Q: What does r²SCAN+rVV10 give for Hg substituting for In in Ni3AuInBi in P3m1 (1 in 6)?
A: The N(E) within ~0.4 eV of EF is 0.553 states/eV per atom.

Task: estimate the DFT (LDA) result for a neutral tin-on-tellurium antisite defect (Sn_Te) (next to 2 Re and 1 Sn) in rhombohedral Re3 S4 Sn1 Te4 in No. 160 (24 atoms per supercell).
Answer: N(E) within ~0.4 eV of EF 0.428 states/eV per atom

Q: What does r²SCAN+SOC give for monoclinic Hf2 Ni1 Pd1 Si4 in No. 6?
A: The N(E) within ~0.4 eV of EF is 0.447 states/eV per atom.

Q: What does DFT-r2SCAN give for tetragonal Ba4 La1 Mg5 in No. 123?
A: The N(E) within ~0.4 eV of EF is 0.939 states/eV per atom.

Task: estimate the DFT-PBEsol result for a neutral palladium-on-magnesium antisite defect (Pd_Mg) in cubic Mg1 Pd1 Pt6 in No. 225 (32 atoms per supercell).
Answer: N(E) within ~0.4 eV of EF 1.121 states/eV per atom

Q: What does DFT-r2SCAN give for antiperovskite La₃PbC?
A: The N(E) within ~0.4 eV of EF is 0.533 states/eV per atom.

Q: What does DFT-r2SCAN give for orthorhombic Cd1 Cu2 Pb1 Te4 in No. 42?
A: The N(E) within ~0.4 eV of EF is 0.310 states/eV per atom.

Q: What does DFT-PBEsol give for substitutional manganese on the copper site (Mn_Cu) in hexagonal Cu3 Ti1 in No. 194 (substituted fraction x = 1/18)?
A: The N(E) within ~0.4 eV of EF is 0.811 states/eV per atom.

Q: What does DFT-PBEsol give for Pt2PdNi6 in P42/mnm?
A: The N(E) within ~0.4 eV of EF is 1.457 states/eV per atom, the spin polarization near the Fermi level is -53.77 %, the GH is 95.85 GPa, the Hill Young's modulus EH is 253.1 GPa, the elastic stiffness coefficient c11 is 390.9 GPa and the elastic stiffness coefficient c12 is 120.0 GPa.

Q: What does DFT-HSE06 give for tetragonal N4 Ta3 Ti5 in No. 99?
A: The N(E) within ~0.4 eV of EF is 0.436 states/eV per atom.

Task: estimate the DFT-HSE06 result for a neutral copper vacancy (V_Cu) (site 3 of 7) in orthorhombic Cu14 Ge1 Zn1 in No. 38 (48 atoms per supercell).
Answer: N(E) within ~0.4 eV of EF 0.233 states/eV per atom

Q: What does DFT-HSE06 give for Pb substituting for Ga (next to 4 Ga and 8 Ni) in Ni5Ga3 in Cmmm (1 in 12)?
A: The N(E) within ~0.4 eV of EF is 0.338 states/eV per atom.

Q: What does DFT-HSE06 give for neutral hydrogen in an interstitial position (Hᵢ) in tetragonal Cu1 Ga3 La2 Zn4 in No. 115 (30 atoms per supercell)?
A: The N(E) within ~0.4 eV of EF is 0.317 states/eV per atom.

Task: estimate the DFT-r2SCAN result for substitutional copper on the iridium site (Cu_Ir) (4-fold site) in tetragonal B2 Ir5 Mg2 Ti1 in No. 127 (substituted fraction x = 1/20).
Answer: N(E) within ~0.4 eV of EF 0.217 states/eV per atom

Task: estimate the DFT-r2SCAN result for CsRbHg2 in P-1.
Answer: N(E) within ~0.4 eV of EF 0.646 states/eV per atom and alloy formation enthalpy from the P1̄ parent compounds CsHg and RbHg 3.045 meV per atom

Task: estimate the DFT-PBEsol result for Sc4AuSe3 in P2/c.
Answer: N(E) within ~0.4 eV of EF 0.559 states/eV per atom

Q: What does HISS give for rhombohedral C5 Hf1 Nb3 W1 in No. 160?
A: The N(E) within ~0.4 eV of EF is 0.222 states/eV per atom.

Task: estimate the AM05 result for substitutional indium on the gold site (In_Au) in tetragonal Au2 Cr1 Pd9 in No. 123 (substituted fraction x = 1/4) (remark: not the ground state; doubtful).
Answer: N(E) within ~0.4 eV of EF 1.188 states/eV per atom and cell spin magnetic moment 6.162 μB

Q: What does DFT-r2SCAN give for Pb substituting for Ag (site 1 of 3) in Pd2Ag5 in C2/m (1 in 20)?
A: The N(E) within ~0.4 eV of EF is 0.286 states/eV per atom.

Q: What does OFR2 give for TaW3Se6Te2 in Pmm2?
A: The N(E) within ~0.4 eV of EF is 0.255 states/eV per atom.

Task: estimate the DFT-HSE06 result for a neutral europium vacancy (V_Eu) in tetragonal C2 Eu1 in No. 139 (24 atoms per supercell).
Answer: N(E) within ~0.4 eV of EF 0.374 states/eV per atom, spin polarization near the Fermi level 91.35 %, cell spin magnetic moment 46.91 μB and highest spin moment of any atom 6.617 μB

Q: What does DFT-PBEsol give for Co substituting for Ag (next to 4 Ag, 5 Al and 4 Cu) in Ag3CuAl3 in I4mm (1 in 15)?
A: The N(E) within ~0.4 eV of EF is 0.269 states/eV per atom.

Q: What does WC give for hexagonal Ni3 Zn4 in No. 176?
A: The N(E) within ~0.4 eV of EF is 0.577 states/eV per atom.

Q: What does DFT-r2SCAN give for a neutral Al-on-Cu antisite (next to 6 Al and 4 Cu) in ZrCu5Al7 in C2 (26-atom cell)?
A: The N(E) within ~0.4 eV of EF is 0.258 states/eV per atom.